| Formula | Space group | Case | measured | Method | Remark | Result |
|---|---|---|---|---|---|---|
| ScIr (B2) at iridium richness 0.67 | - | - | - | DFT (PBE) | - | mean surface energy 1.65 J/m²; mean work function 2.96 eV |
| (001)-oriented DyRuSi surface | P4/nmm | - | - | DFT (r2SCAN) | - | work function 2.6 eV |
| S-bridged dimer NC-Si-S-Si-F (ε = +1.5%) | - | - | - | VASP (PBE, half hole) | - | N 1s shift -1.17 eV; Si 2p shift of the right atom 1.32 eV |
| BaCu4Se3 | R-3m | - | - | hybrid DFT (HSE06) | - | calculated band gap 0.6 eV |
| Ca4SnSe5 | I4 | - | - | DFT (r2SCAN) | - | formation energy -1.9 eV/atom |
| (112)-oriented D022 MoNi3 surface | I4/mmm | - | - | PET-MAD | - | adsorption energy of whole N2 by a learned potential, which relaxed the structures -0.57 eV |
| defect formed in silicon by removing 2 Si and inserting 1 B, 1 O and 1 H (structure 016681) | - | - | - | Our DFT code (PBEsol) | - | energy from the start -0.19 eV |
| CeIr2Zn2 | I4/mmm | - | - | DFT (r2SCAN) | - | formation energy -0.5 eV/atom |
| Y2MgOs | Fm-3m | - | - | r2SCAN+rVV10 | - | volume 22 Å³/atom |
| Li3TcO5 | P-1 | - | - | hybrid DFT (HSE06) | - | calculated least direct gap 2.93 eV |
| 20 um 3C-B2AsP with 4E15/cm3 doping | - | - | - | Quantum ESPRESSO (PBE) | - | breakdown voltage 279 V; field at which electrons ionise 10⁴ times per cm 0.725 MV/cm; holes' ionisation threshold 2.72 eV |
| 2:1 NC:P mixed monolayer on the carbon face of cubic (3C) SiC(111) strained by +3% | - | - | - | DFT (PBEsol) | counted from the hydrogen-terminated face | added surface stress -5.09 N/m |
| (111)-oriented ScAu2Ga surface | Fm-3m | - | - | r2SCAN+rVV10 | - | work function 4.7 eV |
| (010)-oriented CsBa4Pt5 surface | Cmcm | - | - | DFT (PBE) | - | work function 1.3 eV |
| Li3TaO4 | P2/c | - | - | DFT (r2SCAN) | - | formation energy -2.7 eV/atom |
| AlSb doped to 10^18.5 cm⁻³ with silicon and grown at 525 °C with the anion chemical potential a fraction 0.2 of the way from the anion-poor to the anion-rich limit | - | - | - | VASP (PBEsol) | - | log10 of the holes per cm³ 18.50; log10 of the solubility per cm³ 18.90; supersaturation -0.123 eV |
| HKMG stack (HfN gate, 2.6 nm HfO2 HK, 0.4 nm SiO2 IL, O plane containing 2 N) | - | - | - | PBEsol rigid separation | - | work of separation 6.14 J/m² |
| Na3POS3 | Cmc21 | - | - | DFT (r2SCAN) | - | formation energy -1.4 eV/atom |
| CaLa3AlSi5 | Amm2 | - | - | DFT (r2SCAN) | - | formation energy -0.7 eV/atom |
| LuBiO4 | R-3m | no spin | - | r2SCAN+rVV10 | - | calculated least direct gap 0.99 eV |
| Pr3Mg2Pd6 | Im-3m | - | - | DFT (r2SCAN) | - | volume 21 Å³/atom |
| SnSe doped to 10^20.15 cm⁻³ with sodium and grown at 700 °C with the anion chemical potential a fraction 1 of the way from the anion-poor to the anion-rich limit | - | - | - | VASP (PBEsol with hybrid band edges) | - | log10 of the holes per cm³ 20.17; log10 of the compensating charge per cm³ 16.78; supersaturation -0.140 eV |
| TcPd9CAs | Pmmm | - | - | DFT (r2SCAN) | - | density 10.65 g/cm³; cohesive energy 4.48 eV/atom; states at Fermi level 0.527 per eV per atom |
| (0001)-oriented Li3TeI surface | P-3m1 | - | - | r2SCAN+rVV10 | - | ionization energy 4.3 eV |
| Cs3Sb2I9 | P-3m1 | H_i | - | the study of a defect (r2SCAN+rVV10, against HSE06's band edges) | - | defect's formation energy in mid-gap, under the growth that favours it 1.92 eV |
| α-CdSO4 | Pmn21 | - | density = 4.7 g/cm³ (288 K) | DFT (PBE) | - | density 4.42 g/cm³; energy above competing phases 10 meV/atom; cohesive energy 4.05 eV/atom |
| (0001)-oriented Na2ThP2 surface | P-3m1 | - | - | r2SCAN+rVV10 | - | surface energy 0.3 J/m2 |
| Ac2PtAg | Pmc21 | - | - | DFT (r2SCAN) | - | volume 30 Å³/atom |
| type-A CoSi2/Si interface with 2/3 ML of B in plane 2 and a doping concentration of 2 × 10²⁰ cm⁻³ | - | - | - | VASP (PBE) | - | Fermi level's depth in the slab's own bands 0.00 eV; log10 of the n-type contact resistivity -8.45 Ω cm²; log10 of the p-type contact resistivity -8.97 Ω cm² |
| BaSc3N | Pm-3m | - | - | DFT (r2SCAN) | - | volume 21 Å³/atom |
| YIr3B2 | P6/mmm | - | - | r2SCAN+rVV10 | - | density 14.33 g/cm³; energy above competing phases -42 meV/atom; cohesive energy 7.37 eV/atom; states at Fermi level 0.28 per eV per atom |
| KTl3UO5 | P2/m | - | - | DFT (PBEsol) | - | density 8.33 g/cm³ |